| crystal | symmetry | system | functional | remark | result |
|---|---|---|---|---|---|
| indium gallium oxide (amorphous, 1 In per 5 Ga) | - | O atom (bonded to 2 In and 2 Ga; 3.83 Å from the defect) at an O vacancy holding two H (charge +2; as one H on metal and a hydroxyl; the missing O was bonded to 3 Ga; nearest metals Ga at 1.9 Å, Ga at 1.9 Å, Ga at 3.1 Å, Ga at 3.8 Å and Ga at 3.9 Å) | r2SCAN meta-GGA | such values missed their lab check; a learned potential made the glass | ¹⁷O quadrupolar coupling constant C_Q 1.90 MHz; EFG asymmetry parameter η 0.41 |
| elemental silicon | - | carbon–chlorine defect pair (C(Si)–Cl(i)), total magnetic moment 1 μB for q = 0 and 0 μB for q = -1, metastable configuration at q = 0 | r2SCAN meta-GGA | it has rearranged away from the named sites; such values missed their lab check | ΔE_rel at q = 0, initial geometry q = -1 0.18 eV; Huang-Rhys parameter for charge state 0, from the relaxed geometry of charge state -1 13; effective harmonic phonon energy of the q = 0 potential energy curve in the 0/-1 configuration coordinate diagram 14 meV; ΔE_rel at q = -1, initial geometry q = 0 0.20 eV; Huang-Rhys parameter for charge state -1, from the relaxed geometry of charge state 0 12; effective harmonic phonon energy of the q = -1 potential energy curve in the 0/-1 configuration coordinate diagram 17 meV |
| extra iron atom in CH2-bridged organosilicate glass (SiCOH) with a CH2 bridge fraction of 0.25 | - | mean over the most stable site of each cell | HSE06 on r2SCAN geometries | not checked against measurements; the glass is a bond-switching model | charge-state transition level (+2/+1) referenced to the VBM 2.17 eV; charge-state transition level (+1/0) referenced to the VBM 3.09 eV; charge-state transition level (0/-1) referenced to the VBM 5.02 eV |
| cubic yttrium(III) oxide | Ia-3 | fluorine–nitrogen defect pair (F(O)–N(O)), charge +1, spin 1/2, about C1 symmetry, nucleus: O with 4 Y at 2.25 to 2.36 Å, 2.99 Å from the atom with the most spin | HSE06 hybrid DFT | - | ¹⁷O HFC principal value A_ii (lowest in magnitude) -0.21 MHz; oxygen-17 hyperfine interaction tensor eigenvalue with the middle absolute value -0.27 MHz; ¹⁷O HFC principal value A_ii (greatest in magnitude) -7.74 MHz; core-polarization contribution to the ¹⁷O isotropic hyperfine coupling constant 1.84 MHz |
| dinickel silicide | Pnma | P(i) diffusion, ground state P_Si with the Si atom pushed out, slow axis [100] | PBEsol + harmonic transition-state theory on rescaled r2SCAN geometries and vibrations | not checked against measurements; the lowest interstitial has a host atom off its site, which may take a high barrier to reach; in the undisturbed crystal it would dissolve less, bind to vacancies more strongly and perhaps move faster; the small cell strains the saddle, raising its energy; most of the impurity would be trapped at vacancies, so a measured diffusivity would be lower; reaching this path from the most stable site may cost more | common logarithm of the diffusion constant in m² s⁻¹ at 100 °C -20.7; common logarithm of the diffusion constant in m² s⁻¹ at 400 °C -14.4; common logarithm of the diffusion constant in m² s⁻¹ at 800 °C -11.5; Arrhenius activation energy E_a of diffusion at 400 °C 1.03 eV; log10 of the diffusion pre-exponential factor D_0 (m²/s) at 400 °C -6.6 |
| thermal ALD of TiSi on Si-terminated TiSi(210) (axes b < c < a) from Ti(N(CH3)2)4, then SiH3N(CH3)2 | - | doses: 10 Pa for 2 s then 100 Pa for 10 s, with 5 s purges | a mean-field microkinetic model on RPBE//rev-vdW-DF2 (worse than guessing on published processes) | this model missed its lab check; growth from the precursor alone may be false; the model has no sink for the precursor's carbon, so any that stays limits growth; saturation is unsure, as dense layers rebuild the surface; no growth of TiSi; that may be false, as this functional puts deposition too far uphill | net Si atom uptake per ALD cycle at 400 °C 0.00 atoms/nm²; net Ti atom uptake per ALD cycle at 400 °C 0.00 atoms/nm² |
| Ni(EtCp)2 adsorbed on Ni/Si-terminated NiSi(111) precovered with 3.9 I per nm² | - | 1.54 nm² cell | optB88-vdW//rev-vdW-DF2 | the same calculation in rev-vdW-DF2 missed its lab check on clean surfaces | energy of adsorption (negative = exothermic) -1.94 eV; adsorption energy difference from the bare surface (positive if weaker) 0.27 eV |
| magnesium monoxide | - | nitrogen–scandium defect pair (N(O)–Sc(Mg)), charge 0, C4v symmetry, local vibrational mode: the only one, mainly a stretch of Sc-N | RPBE at r2SCAN's lattice | its lab check passed, but had no case like this | harmonic vibrational frequency 743 cm-1 |
| gaseous GaFBr2 | - | name: dibromofluorogallium | binary-encounter-Bethe (BEB) theory on G0W0 levels//ωB97X-D3(BJ) | not checked against measurements | total electron ionization cross section at 12 eV 0.145 Å²; total electron ionization cross section at 15 eV 1.69 Å²; total electron ionization cross section at 20 eV 4.43 Å²; total electron ionization cross section at 30 eV 7.92 Å²; total electron ionization cross section at 50 eV 10.7 Å²; total electron ionization cross section at 70 eV 11.3 Å² |
| 4H-SiC | P63mc | C on Si's site next to vanadium (V, which isn't a vacancy) on Si's site, 4H polytype, charge -1, spin 1, on the quasi-cubic site of Si and the quasi-cubic site of Si, about C1 symmetry, nucleus: Si with 4 C at 1.85 to 1.91 Å, 3.17 Å from the atom with the most spin | HSE06 hybrid DFT | the isotropic part lacks core polarization | ²⁹Si isotropic hyperfine coupling constant -14.2 MHz; ²⁹Si dipolar hyperfine coupling T (A∥ = a_iso + 2T) -0.81 MHz |
| bare W(110) | - | F atom (bonded to B, and to W of the surface; one of 3 alike) of intact adsorbed BF3, coverage 0.88 per nm² | r2SCAN ΔSCF on r2SCAN+rVV10 geometries | not checked against measurements | F 1s binding energy shift relative to F bonded to B in gas-phase BF3 (work function of the adsorbate-free surface added) -3.78 eV; F 1s BE shift, initial-state part (adsorbate-free surface WF added, reference: F bonded to B in gas-phase BF3) 0.16 eV; electronic relaxation part of the work-function-corrected fluorine 1s XPS shift vs. F attached to B in BF3 vapour (Φ of the adsorbate-free surface added) -3.94 eV |
| ScF3(100), fivefold site | - | ligand transfer F* + AlCl(CH3)2 → CH3* + AlFCl(CH3), which hands CH3 to a top Sc atom (originally bonded to 5 F; already with 2 CH3 in place of as many F), cell area 1.62 nm² | rev-vdW-DF2//r2SCAN+rVV10 | r2SCAN+rVV10 missed its lab check on barriers; a lower path may exist | E(TS) − E(adsorbed state) 2.46 eV; E_TS relative to the separated reactants 0.42 eV |
| a 2-atom Fe cluster on Ru(0001), with a full layer of H in fcc hollows | - | lowest form found, including any reaction with the surface | r2SCAN+rVV10 | this method missed its lab check; it reacts with the surface, and a lower structure may well be missing | energy released per atom when isolated adatoms aggregate into the cluster (positive if exothermic) 0.56 eV; E/atom above the bulk metal 1.02 eV; average binding energy per atom of the supported cluster, free-atom reference (positive = bound) 3.87 eV |
| rearranged form of fluorinated monoclinic ZrO2(-111), with F, after replacing 3.0 O per nm² by 2 F each | - | removal of one surface atom as ZrF4(g), 1.33 nm² cell | HSE06//r2SCAN+rVV10 | not checked against measurements; a rebuilt layer, which a real surface needn't reach; an upper bound | E_removal (easiest site found, any ligands from the surface) 1.59 eV |
| indium zinc oxide (amorphous, 5 In per 1 Zn) | - | O atom (bonded to 3 In and 1 Zn at 2.04 to 2.28 Å), defect-free, melt-quenched sample 7 | HSE06 on r2SCAN geometries | such values missed their lab check; a learned potential made the glass; the sign means little, as η is near 1 | ¹⁷O quadrupolar coupling constant C_Q -3.56 MHz |
| bare Ta(110) slab | - | surface Ta atom (bonded to H and 10 Ta, and to P of the adsorbate; 0.1 Å above the adsorbate-free surface's top heavy atom; Ta-Ta 2.86 to 3.31 Å, Ta-adsorbate P 2.61 Å) beside reacted PH3 (split into P (on Ta) and 3 × H (on Ta)), 0.81 nm⁻² coverage | PBEsol ΔSCF on r2SCAN+rVV10 geometries | its lab check passed, but had no case like this; other products may be lower | Ta 4f7/2 core-level binding energy relative to E_F (calibrated against one experimental peak) 22.14 eV; Ta 4f7/2 binding energy shift relative to the substrate peak 0.57 eV |
| tetragonal SrTiO3 | I4/mcm | Ir on Ti's site, charge +1, spin 1, about C1 symmetry, nucleus: Sr with 12 O at 2.64 to 2.87 Å, 3.4 Å from the atom with the most spin | HSE06 hybrid DFT | some of the distortion may be the host's own; the isotropic part lacks core polarization | strontium-87 Fermi-contact hyperfine coupling -0.66 MHz; axial part (A∥ − A_iso)/2 of the ⁸⁷Sr hyperfine interaction -0.17 MHz |
| gas-phase dissociation MnCp(CO)2(NCMe) → MnCp(CO)(NCMe) + CO | - | NCMe: acetonitrile | PBE0-D3(BJ)//ωB97X-D3(BJ) | not checked against measurements; the double hybrid and the other functionals disagree; a ground state's spin is unsure | bond dissociation energy at 0 K 1.60 eV |
| an In dangling bond (backed by two As and one O) with added H near the interface of Al2O3 on In-terminated InAs(001) | - | 0.5 Å into the InAs from interface 2, the lower cation-terminated (001) face of InAs against Al2O3 | HISS | one site in one model; shallow levels aren't counted; a lower structure may be missing | stable charge state across the InAs band gap 0.00 e |
| bare In0.5Ga0.5As(110) | - | F atom (bonded to As of the surface) of reacted XeF2 (split into Xe (with no bond to the surface), F (on Ga) and F (on As)), coverage 0.69 per nm² | HSE06 ΔSCF on r2SCAN+rVV10 geometries | not checked against measurements; the alloy is an ordered stand-in; other products may be lower | F 1s core-level shift (CLS) from the line of F bound to Xe in gas-phase XeF2 -2.05 eV |
| otherwise H-covered Ge(001)-2×1 | - | reaction B(C2H5)2* → BH(C2H5)* + C2H4(g) (β-hydride elimination; the group's β H atom goes to the B atom that bore the alkyl) at the two atoms of one dimer (Ge-B(C2H5)2 and Ge-H), 2.56 nm² cell | RPBE//r2SCAN+rVV10 | not checked against measurements; a lower path may exist; no saddle was found | E_act 1.17 eV |
| alpha-quartz GeO2 | P3121 | Ti on Ge's site, in its lowest form at each charge | HSE06 hybrid DFT | not checked against measurements | formation energy relative to the unstrained crystal at -1.5% hydrostatic volume strain, defect charge 0 40 meV; formation energy relative to the unstrained crystal at +1.5% hydrostatic volume strain, defect charge 0 -42 meV; formation energy at -2% (001) biaxial strain relative to the unstrained crystal, q = 0 84 meV; formation energy at +2% (001) biaxial strain relative to the unstrained crystal, q = 0 -90 meV; formation energy at -1% strain under [100] uniaxial stress relative to the unstrained crystal, charge state 0, energetically most favourable orientation 0 meV; formation energy at +1% strain under [100] uniaxial stress relative to the unstrained crystal, charge state 0, energetically most favourable orientation -25 meV |
| Cl2 adsorbed on bare bixbyite In2O3(111) | - | coverage 0.56 per nm², reacted: split into Cl (on O) and Cl (on In), 1 Cl-Cl bond opened | ωB97M-V//r2SCAN+rVV10 | not checked against measurements; other products may be lower | adsorption energy with surface reaction, referenced to the gas-phase molecule (exothermic negative) -2.09 eV |
| amorphous HfO2 with 6.7 OH per nm² | - | O atom (in C6H17HfN2O; bonded to H and Hf; donating an H bond to O) of the adsorbed product of the step O-Hf(NEtMe)3* + H2O → O-Hf(NEtMe)2(OH)* + HNEtMe (earlier: Hf(NEtMe)4 binds at O-H and loses NEtMe as HNEtMe), coverage 0.84 per nm² | PBEsol ΔSCF on r2SCAN+rVV10 geometries | not checked against measurements; one small patch, and a learned potential made the glass; the product may have lower forms | O 1s CLS relative to O coordinated to 2 H in an isolated H2O molecule -4.67 eV |
| ferroelectric lithium metaniobate | - | gold substituting for lithium, at the chemical-potential limit giving the lowest formation energy, Δμ(Au) = 0 eV, Δμ(Li) = -3.24 eV (elemental references) | r2SCAN with HSE06 band edges | not checked against measurements | formation energy at the VBM for charge state +3 -4.33 eV; formation energy at the VBM for charge state +2 -2.34 eV; formation energy at the VBM for charge state +1 0.27 eV; formation energy at the VBM for charge state 0 2.57 eV; defect formation energy E^f for a mid-gap Fermi level 2.57 eV |
| aqueous [Ir(C3H2O4)(H2O)4]⁺ | - | octahedral, singlet, ligand bound by 2 carboxyl O; ligand, in any protonation state: malonate | ωB97M-V/SMD//B3LYP-D4 with no outer waters | - | E(HOMO) -9.645 eV; E_LUMO (possibly a diffuse state) 0.384 eV; solvation energy ΔE_solv in implicit solvent -533.9 kJ/mol; electric dipole moment with respect to the center of mass 22.36 D |
| AlN2Ti | I4_1/amd | helium in an interstitial position, other low-energy He position, 1 Al + 2 N coordination, distance to nearest ideal Al site 0.95 Å | PBEsol on rescaled r2SCAN geometries | not checked against measurements | E − E_min, with E_min the r2SCAN most stable He site (2 Ti, 4 N, 2 Al neighbours), without zero-point correction 0.15 eV |
| alpha-aluminium oxide | - | sodium substituting for aluminum, charge 0, spin 1, about C1 symmetry, nucleus: O with 3 Al at 1.87 to 1.96 Å and 1 Na at 2.11 Å, with the most spin, mean of 2 alike | HSE06 hybrid DFT | - | ¹⁷O HFC principal value A_ii (lowest in magnitude) 26.1 MHz; oxygen-17 hyperfine interaction tensor eigenvalue with the middle absolute value 26.2 MHz; ¹⁷O HFC principal value A_ii (greatest in magnitude) -128 MHz; core-polarization contribution to the ¹⁷O isotropic hyperfine coupling constant 42.9 MHz |
| the reaction CH3OH* → CH2OH* + H* on Mo(110) precovered with 7.1 CO per nm² | - | 1.12 nm² cell | harmonic transition-state theory on rev-vdW-DF2 | this method missed its lab check on clean surfaces' barriers; any barrier to entering the layer is left out | log₁₀ of the reaction probability per gas-surface collision at 300 °C, without blocking by the layer -0.6 |
| β-Si3N4(0001) with 6.0 NH2 and 6.0 NH per nm² | - | one impact of a neutral 25 eV Ar atom, incident along the normal, aimed at a point 0.1 Å from the highest Si atom, on a line that passes 0.52 Å from H 0.9 Å above the top and 0.98 Å from N at the top, slab at 0 K, depths below the host's highest atom, negative above it | r2SCAN molecular dynamics | one trajectory, not a mean | kinetic energy of the impinging particle at a simulation time of 44.5 fs 4.21 eV; kinetic energy of the impinging particle at a simulation time of 46.9 fs 2.87 eV; kinetic energy of the impinging particle at a simulation time of 87.7 fs 2.90 eV; kinetic energy of the impinging particle at a simulation time of 118.4 fs 3.46 eV; kinetic energy of the impinging particle at a simulation time of 133.1 fs 3.50 eV; kinetic energy of the impinging particle at a simulation time of 163.2 fs 3.52 eV |
| In-Ga-Zn oxide (amorphous, 1:4:1 metal atomic ratio) | - | In atom (bonded to 4 O at 2.04 to 2.14 Å), defect-free, melt-quenched sample 8 | HSE06 on r2SCAN geometries | such values missed their lab check, which had only other elements; a learned potential made the glass | ¹¹⁵In quadrupolar coupling constant C_Q -219 MHz |
| bare Pt(111) | - | reaction Ta(NMe2)5 → Ta(NMe2)4* + NMe2* (dissociative adsorption), 1.07 nm² cell | rev-vdW-DF2//r2SCAN+rVV10 | not checked against measurements; its electronic state is in doubt | overall reaction energy, from the separated reactants to the product -1.65 eV |